| Formula | Space group | Method | Remark | Debye characteristic temperature from elastic data [K] |
|---|---|---|---|---|
| Se3TeZn4 | No. 38 | PBEsol | - | 258.6 |
| Ga5P4As | Imm2 | MACE-MPA-0 (machine-learned potential) | - | 376.4 |
| FeRu | P4/mmm | PBEsol | - | 592.5 |
| As3In4P | No. 6 | PBEsol | doubtful | 229.9 |
| C4NbTi3 | No. 221 | r2SCAN | - | 899.0 |
| CdAlInTe4 | I-4 | PET-OMat-S+D3(BJ) (machine-learned potential) | - | 180.9 |
| BaO6SnSrTi | No. 82 | r2SCAN | - | 568.4 |
| Ru2Fe4CoNi5 | I4mm | PET-OMat-S (machine-learned potential) | - | 458.9 |
| L10 PdPt | - | SevenNet-0 (machine-learned potential) | - | 228.6 |
| Cs3KBr4 | Im-3m | SevenNet-l3i5 (machine-learned potential) | - | 123.7 |
| Cs4F2ICl | P4/m | SevenNet-l3i5 (machine-learned potential) | - | 116.2 |
| D03 Ta3W | - | EAM (force field) | - | 281.1 |
| Al5Ga3Sb8 | No. 8 | PET-OMat-S+D3(BJ) (machine-learned potential) | - | 266.0 |
| SeSn2Te | No. 123 | PBE | doubtful | 225.4 |
| CN2Zr3 | No. 11 | PET-OMat-S (machine-learned potential) | - | 649.9 |
| BiO7SbSn2 | No. 74 | SevenNet-0 (machine-learned potential) | - | 412.2 |
| Hg2STe | No. 115 | Stillinger-Weber (force field) | - | 156.3 |
| HfW3O8 | P1 | SevenNet-0 (machine-learned potential) | doubtful: it relaxed to a cell whose proportions differ from the given one's by over 8% | 316.9 |
| FeNiSe2 | No. 164 | PBEsol | - | 324.4 |
| InAl2GaO6 | R3 | SevenNet-l3i5 (machine-learned potential) | - | 648.7 |
| TiWO5 | Pmn21 | PBEsol | - | 437.1 |
| InAl2AsSb2 | Cm | PET-OMat-S+D3(BJ) (machine-learned potential) | - | 257.4 |
| As3In4Sb | No. 215 | optB88-vdW | doubtful: the k-mesh, or the interpolation on it, may be too coarse | 188.0 |
| AlGa2InO6 | No. 146 | SevenNet-l3i5 (machine-learned potential) | - | 561.1 |